Calculated properties

* niobium adatom on molybdenum (211): RPBE (remark: the same calculation in r2SCAN+rVV10 missed its lab check on barriers) hopping barrier along the easiest diffusion direction 0.493 eV, E_d (hopping, second easiest direction) 2.286 eV, surface exchange barrier 1.153 eV
* β-Si3N4, titanium–phosphorus defect pair (TiSi–PSi), most favourable atomic arrangement for each defect charge: DFT-HSE06 (remark: the supercell may bias an open shell's anisotropy; not checked against measurements) CTL (+1/0) referenced to the valence band edge, cell volume changed hydrostatically by -1.5% 2.895 eV, CTL (+1/0) referenced to the valence band edge, cell volume changed hydrostatically by +1.5% 2.783 eV, defect level E(+1/0) − E_v, (001) biaxial strain of -2% 2.900 eV, defect level E(+1/0) − E_v, (001) biaxial strain of +2% 2.765 eV, defect level E(+1/0) − E_v in the most stable orientation, uniaxially stressed along [100] to -1% strain 2.830 eV, defect level E(+1/0) − E_v in the most stable orientation, uniaxially stressed along [100] to +1% strain 2.813 eV
* amorphous In-Zn oxide (In:Zn = 2:1), In atom (bonded to 5 O; 3.95 Å from the defect) at interstitial H (charge +1; as a hydroxyl; nearest metals Zn at 2.5 Å, In at 2.6 Å, In at 2.7 Å, In at 3.1 Å and Zn at 3.1 Å): LAK on r2SCAN geometries (remark: such values missed their lab check, which had only other elements; a learned potential made the glass; includes a lasting rearrangement of the glass) indium-115 quadrupolar coupling C_Q 248 MHz
* GeSe2 with an amorphous structure, one Xe atom, at the saddle point of the hop through one cell's limiting aperture, centered 2.5 Å from the closest atom of the undeformed glass, nearest contact Xe–Se 3.16 Å: r2SCAN+rVV10 (remark: a learned potential made the glass; the top is approximate, as no saddle converged) Bader charge on Xe 0.01 e, Δr_max of the host atoms 1.13 Å, E_strain (glass) 0.96 eV
* amorphous In-Ga-Zn-O (In:Ga:Zn = 1:3:6), Ga atom (with a share of the trapped electrons; neighbours O at 1.91, 1.93 and 1.96 Å; nearest metal Zn at 2.55 Å; 1.65 Å from the defect) at an O vacancy with one H 2.5 Å away (charge -1; as H on metal; the missing O was bonded to 1 Ga and 2 Zn; the metals nearest to the vacant site are Zn at 1.3 Å, Ga at 1.7 Å, Ga at 2.8 Å, Zn at 2.9 Å and Zn at 3.4 Å): DFT-r2SCAN (remark: not checked against measurements; a learned potential made the glass; metals trap two of the electrons, and in HSE06 such forms are almost never as stable as charge +1; without the cell's charged background, about 0.2 eV higher per unit of positive charge; with the core hole its sign may differ) initial-state Ga 1s core-level shift (CLS) from the mean Ga binding energy in the defect-free film 0.00 eV, Ga 1s binding energy shift in the initial-state approximation, relative to the same atom without the defect 0.60 eV
* monoclinic ZrO2 (space group P21/c), Ga on Zr's site next to Ti on Zr's site, charge 0, spin 1/2, about C1 symmetry: r2SCAN on HSE06 geometries (remark: a lower, rearranged state exists) N↑ − N↓ summed over all Ga atoms 0.00 electrons, N↑ − N↓ summed over all O atoms 1.05 electrons, N↑ − N↓ summed over all Ti atoms -0.04 electrons, N↑ − N↓ summed over all Zr atoms -0.01 electrons
* amorphous indium gallium oxide with an atomic In:Ga ratio of 1:5, Ga atom (bonded to 4 O; 3.70 Å from the defect) at interstitial H (charge -1; as H on metal; nearest metals Ga at 1.6 Å, In at 2.1 Å, Ga at 3.0 Å, Ga at 3.0 Å and Ga at 3.3 Å): DFT-r2SCAN (remark: such values missed their lab check; a learned potential made the glass; usually not the lowest form at this charge) C_Q(⁷¹Ga) 29.0 MHz, asymmetry parameter η of the electric field gradient tensor 0.87
* the reaction Si2H6* → SiH3SiH2* + H* on Si/Ti-terminated Ti5Si3(0001): rev-vdW-DF2 (remark: this method missed its lab check; the program warned about an electronic state; the barrier may be too low, as DFT didn't follow the whole path; it probably has a faster way to split) activation barrier relative to the adsorbed reactant 0.27 eV, transition-state energy referenced to the vapor-phase reactant -2.26 eV
* N2/hydroxylated m-HfO2(001), bridging OH density 7.6 nm⁻², undissociated, 0.95 molecules/nm²: r2SCAN+rVV10 length of the shortest adsorbate-to-surface N-Hf bond 2.73 Å, largest change in nitrogen-nitrogen bond length on adsorption 0.000 Å
* HfSi thermal ALD on HfSi(210), Si-terminated (axes b < c < a), Hf(N(CH3)2)4 dose followed by SiH3Cl dose, doses: 10 Pa for 2 s then 100 Pa for 10 s, with 5 s purges: a mean-field microkinetic model on r2SCAN+rVV10//rev-vdW-DF2 (worse than guessing on published processes) (remark: this model missed its lab check; growth from the precursor alone may be false; the model has no sink for the precursor's carbon, so any that stays limits growth; saturation is unsure, as dense layers rebuild the surface; no growth of HfSi, with solid SiC favoured; that may be false, as this functional puts deposition too far uphill) net Hf atom uptake per ALD cycle at 100 °C 0.00 atoms/nm², net Si atom uptake per ALD cycle at 100 °C 0.00 atoms/nm², net Hf atom uptake per ALD cycle at 200 °C 0.00 atoms/nm², net Si atom uptake per ALD cycle at 200 °C 0.00 atoms/nm², net Hf atom uptake per ALD cycle at 300 °C 0.069 atoms/nm², net Si atom uptake per ALD cycle at 300 °C 0.14 atoms/nm²
* decomposition of surface-bound Al(C2H5)F to surface-bound AlF and C2H5 on aluminum-terminated NiAl(100): harmonic transition-state theory on optB88-vdW//rev-vdW-DF2 (remark: the same calculation in rev-vdW-DF2 missed its lab check on barriers) log10 of the rate constant of the forward reaction in s⁻¹ at 200 °C 7.7, log10 of the rate constant of the forward reaction in s⁻¹ at 300 °C 8.5, log10 of the rate constant of the forward reaction in s⁻¹ at 400 °C 9.1, base-10 logarithm of the per-site reverse rate constant in s⁻¹ at 300 °C and unit coverages 5.0
* Ge wet-etch step modeled by Ge-Ge cleavage of the GeH2(GeH3)-GeH3 cluster with HF in water, direct mechanism with no adduct intermediate, 4 additional explicit waters, etchant concentration 1 mol/L: LC-ωPBE-D3(BJ)/SMD//B3LYP-D4 (remark: this method missed its lab check) reactant-complex free energy at 25 °C, referenced to the free reactants 25.8 kJ/mol, free energy of the product complex with respect to the isolated reactants at 25 °C 39.6 kJ/mol
* Sb on Si's site with added H near the interface of nitrided SiO2 on the polar faces of 4H-SiC, 3.1 Å into the 4H-SiC from interface 1, the Si face, (0001), of 4H-SiC against nitrided SiO2: TASK (remark: one site in one model; a metastable level in HSE06; its depth differs with its charge; the same calculation in HSE06 missed its lab check) (+2/+1) charge transition level above the VBM of 4H-SiC 0.66 eV, (+1/0) charge transition level above the VBM of 4H-SiC 0.59 eV
* amorphous indium zinc oxide with an atomic In:Zn ratio of 5:1, O atom (neighbours Zn at 2.03 Å (which has 4 O), In at 2.15 Å (5 O), In at 2.28 Å (5 O), In at 2.32 Å (5 O); 2.6 Å from the defect) at an O vacancy (charge +2; the missing O was bonded to 4 In and 1 Zn; nearest metals Zn at 2.2 Å, In at 2.5 Å, In at 2.6 Å, In at 2.7 Å and In at 2.8 Å), broadened by 1 eV, energy scale aligned to the experimental peak of ZnO: LAK with a full core hole on r2SCAN geometries (remark: such values missed their lab check; a learned potential made the glass) oxygen K-edge photoabsorption onset (defined by σ reaching 0.25 Mb) 531.29 eV, center of gravity of the O K-edge absorption from 528 to 548 eV 537.97 eV, O K-edge XAS peak position (1st of 3 peaks) 533.4 eV, E_peak (O K-edge XAS, 2nd of 3 peaks) 536.6 eV, energy of the 3rd of 3 peaks in the O K-edge XAS spectrum 541.2 eV
* Ti adatom on TiSi2(110) (C49 structure, Si-terminated), most stable of the surface-atom displacements tried in the original surface cell: DFT-PBEsol (remark: the same calculation in r2SCAN missed its lab check on pure metals' adatoms; its lowest form is Si vacancy plus Ti on Si's site plus 2 × Si adatom; a lower form of the defect may exist; uses lower magnetic states in which it wasn't relaxed; another, rearranged cut of this plane is lower; this form of the face wouldn't be stable in equilibrium) hopping barrier along [001] 1.65 eV, Q_∥ (E_f + E_m) for diffusion parallel to [001], stoichiometric crystal at 300 °C 1.86 eV, energy of the saddle point for diffusion in the [001] direction with respect to the unreconstructed defect 1.11 eV
* scandium and molybdenum co-doped Hf0.5Zr0.5O2, monoclinic P21/c polymorph, 12.5% and 6.25% of cation sites respectively, fully relaxed Hf13Zr13Sc4Mo2O64 supercell, one special quasi-random structure: DFT (LDA) (remark: not checked against measurements) orientationally averaged ε_∞ 5.46